Calculated properties

transition-state theory on optB88-vdW//r2SCAN+rVV10 gives the reaction Hf(NMe2)4 → C8H23HfN4* + H* (by C-H scission; Hf(NMe2)4 = tetrakis(dimethylamido)hafnium) at a full inhibitor layer of acetylacetone (enol) (bound by Hacac → C5H7O2* + ½ H2; 2.7 per nm²), less one molecule per cell, on clean (110) facet of W (supercell area 1.48 nm², p$_{gas}$ = 10 Pa) (remark: not checked against measurements; with estimated vibrations) a Arrhenius activation energy of the reaction from the adsorbed state (250 °C) of 0.29 eV, a log10 of the rate constant of the reaction from the adsorbed state in s⁻¹ (250 °C) of 5.7, a log10 of the reverse rate constant in s⁻¹ (250 °C) of 5.0 and a log10 of the reaction probability per collision (250 °C) of -4.9.

transition-state theory on r2SCAN+rVV10 predicts that the reaction [C5HF6O2]* + Mo(CO)6 → [C5HF6O2]Mo(CO)5* + CO at a full inhibitor layer of hexafluoroacetylacetone (enol) (bound by Hhfac + NH2* → C5HO2F6* + NH3; 1.7 per nm²), less one molecule per cell, on a-Si$_{3}$N$_{4}$ slab terminated by NH$_{2}$ (4.3 nm⁻²) and NH (4.3 nm⁻²) (supercell area 1.16 nm², p$_{gas}$ = 10 Pa) (remark: not checked against measurements; its edge-sharing tetrahedra may be unusually reactive; one patch of a glass that a learned potential made; the slab has a lower form; with estimated vibrations) has a Arrhenius activation energy of the reaction from the adsorbed state (250 °C) of 1.49 eV, a log10 of the prefactor of the reaction from the adsorbed state in s⁻¹ (250 °C) of 13.0, a log10 of the rate constant of the reaction from the adsorbed state in s⁻¹ (250 °C) of -1.3, a log10 of the reverse rate constant in s⁻¹ (250 °C) of 8.4 and a log10 of the reaction probability per collision (250 °C) of -11.9.

transition-state theory on HSE06-D3(BJ)//r2SCAN+rVV10 predicts that the reaction O-[C6H15Si]* + MoO2Cl2 → O-MoOCl2(O[C6H15Si])* at a full inhibitor layer of butyl(dimethylamino)dimethylsilane (bound by SiMe2(nBu)(NMe2) + H* → SiC6H15* + C2H7N; 2.7 per nm²) on a-Al$_{2}$O$_{3}$ (7.2 OH/nm²) (supercell area 1.11 nm², p$_{gas}$ = 10 Pa) (remark: not checked against measurements; a higher saddle may lie on the way; an unconfirmed saddle; one patch of a glass that a learned potential made; the slab has a lower form; with estimated vibrations) has a Arrhenius activation energy of the reaction from the adsorbed state (400 °C) of 1.20 eV, a log10 of the rate constant of the reaction from the adsorbed state in s⁻¹ (400 °C) of 2.5, a log10 of the reverse rate constant in s⁻¹ (400 °C) of 2.0 and a log10 of the forward rate per site in s⁻¹, ignoring the reverse reaction (400 °C) of -6.8.

transition-state theory on optB88-vdW//r2SCAN+rVV10 gives the reaction Ru(C6H6)(chd) → C12H13Ru* + H* (by C-H scission; Ru(C6H6)(chd) = (benzene)(1,3-cyclohexadiene)ruthenium) at a full inhibitor layer of bis(dimethylamino)dimethylsilane (bound by SiMe2(NMe2)2 → SiC6H17N2* + ½ H2; 1.9 per nm²) on clean (0001) facet of Ru (supercell area 1.57 nm², p$_{gas}$ = 10 Pa) (remark: not checked against measurements; an unconfirmed saddle; the inhibitors move aside, over an unknown barrier; with estimated vibrations) a Arrhenius activation energy of the reaction from the adsorbed state (250 °C) of 0.98 eV, a log10 of the rate constant of the reaction from the adsorbed state in s⁻¹ (250 °C) of 3.5, a log10 of the reverse rate constant in s⁻¹ (250 °C) of 6.3 and a log10 of the reaction probability per collision (250 °C) of -6.9.

transition-state theory on r2SCAN+rVV10 gives the reaction O-H* + RuO4 → O-RuO3(OH)* at a full inhibitor layer of CF3COOH (bound by CF3COOH + OH* → C2O2F3* + H2O; 3.4 per nm²), less one molecule per cell, on a-SiO$_{2}$ (4.1 OH/nm²) (supercell area 1.45 nm², p$_{gas}$ = 10 Pa) (remark: not checked against measurements; one patch of a glass that a learned potential made; the slab has a lower form; with estimated vibrations) a Arrhenius activation energy of the reaction from the adsorbed state (250 °C) of 1.14 eV, a log10 of the prefactor of the reaction from the adsorbed state in s⁻¹ (250 °C) of 11.2, a log10 of the rate constant of the reaction from the adsorbed state in s⁻¹ (250 °C) of 0.2, a log10 of the reverse rate constant in s⁻¹ (250 °C) of 11.6 and a log10 of the forward rate per site in s⁻¹, ignoring the reverse reaction (250 °C) of -7.0.